DFT results

We ran r²SCAN on rhombohedral Ti<sub>4</sub>Hg<sub>2</sub>AlN<sub>2</sub> [R3m] and found that its magnetic moment is 0.00 μB per atom.
When YBiAlRhO6 [P-1] is calculated with r²SCAN, the magnetic moment is 0.00 μB per atom.
We ran r²SCAN on Be3Zr2O7 [P-421m] and found that its magnetic moment is 0.00 μB per atom.
When tetragonal Pt<sub>5</sub>AgSn<sub>2</sub> [P4/mmm] is calculated with r²SCAN, the magnetic moment is 0.00 μB per atom.
When RbBaHf6N9 [C2] is calculated with r²SCAN, the magnetic moment is 0.00 μB per atom.
We ran r2SCAN+rVV10 on orthorhombic Nd<sub>3</sub>SiTe<sub>2</sub> [Immm] (remark: 4f moments left out) and found that its magnetic moment is 0.00 μB per atom.
We ran r²SCAN on tetragonal Mn<sub>2</sub>PtAg [P4/mmm] and found that its magnetic moment is 0.00 μB per atom.
When SmCo2Si2 [I4/mmm] is calculated with r²SCAN (remark: 4f moments left out), the magnetic moment is 0.00 μB per atom.
We ran r²SCAN on Ce2SbO2 [P-3m1] (remark: the magnetic order is undecided) and found that its magnetic moment is 0.29 μB per atom.
When Ir3InN [Pm-3m] is calculated with r²SCAN, the magnetic moment is 0.00 μB per atom.
We ran r²SCAN on Ba4Sn2RuO10 [I4/mmm] (remark: the magnetic order is undecided) and found that its magnetic moment is 0.12 μB per atom.
When rhombohedral TiRe<sub>2</sub>C<sub>2</sub> [R-3m] is calculated with r²SCAN, the magnetic moment is 0.00 μB per atom.
We ran r²SCAN on monoclinic Lu<sub>2</sub>Hf<sub>2</sub>O<sub>7</sub> [C2/m] and found that its magnetic moment is 0.00 μB per atom.
We ran r²SCAN on orthorhombic La<sub>2</sub>Pd<sub>3</sub>Ga<sub>2</sub> [Cmcm] and found that its magnetic moment is 0.00 μB per atom.
We ran r²SCAN on hexagonal YNi<sub>4</sub>Zn [P6<sub>2</sub>22] (remark: the magnetic order is undecided) and found that its magnetic moment is 0.04 μB per atom.
We ran r2SCAN+rVV10 on monoclinic Y<sub>8</sub>Bi<sub>5</sub>Ge<sub>3</sub>Te<sub>24</sub> [Cm] and found that its magnetic moment is 0.00 μB per atom.
When rhombohedral MnHfO<sub>3</sub> [R-3] is calculated with r2SCAN+U+rVV10, the magnetic moment is 0.00 μB per atom.
We ran r2SCAN0 on PbFCl-type NdOCl (remark: 4f moments left out) and found that its magnetic moment is 0.00 μB per atom.
We ran r²SCAN on Bi2(SO3)(SO4)2 [Cc] and found that its magnetic moment is 0.00 μB per atom.
When tetragonal ThB<sub>2</sub>O<sub>5</sub> [I-42d] is calculated with HSE, the magnetic moment is 0.00 μB per atom.
We ran r²SCAN on tetragonal Ni<sub>21</sub>Cd<sub>2</sub>In<sub>4</sub>SbN<sub>7</sub> [P4/mmm] and found that its magnetic moment is 0.00 μB per atom.
When orthorhombic K<sub>2</sub>VSbSeS<sub>4</sub> [Pnma] is calculated with r2SCAN+rVV10, the magnetic moment is 0.00 μB per atom.
When NaLa2FeO6 [P21/c] is calculated with r2SCAN+U, the magnetic moment is 0.00 μB per atom.
When ZrPt2Sn3 [Pn-3m] is calculated with r2SCAN+rVV10, the magnetic moment is 0.00 μB per atom.
When trigonal In<sub>11</sub>Ga<sub>12</sub>Sn<sub>2</sub>P<sub>23</sub> [P3m1] is calculated with HSE, the magnetic moment is 0.00 μB per atom.
When CdF2·2H2O [P42/nmc] is calculated with r2SCAN+rVV10, the magnetic moment is 0.00 μB per atom.
When trigonal Sc<sub>15</sub>Hf<sub>11</sub>N<sub>27</sub> [P3m1] is calculated with r2SCAN+rVV10, the magnetic moment is 0.00 μB per atom.
We ran r²SCAN on YAl3N4 [Pmc21] and found that its magnetic moment is 0.00 μB per atom.
We ran r²SCAN on tetragonal ZnSc(PO<sub>4</sub>)(SO<sub>4</sub>) [I-4m2] and found that its magnetic moment is 0.00 μB per atom.
We ran r2SCAN+rVV10 on K2AgNbS4 [Fddd] and found that its magnetic moment is 0.00 μB per atom.
We ran r²SCAN on cubic Cu<sub>2</sub>ZnO<sub>4</sub> [Fd-3m] and found that its magnetic moment is 0.57 μB per atom.
We ran r²SCAN on rhombohedral V<sub>4</sub>Os [R-3m] and found that its magnetic moment is 0.00 μB per atom.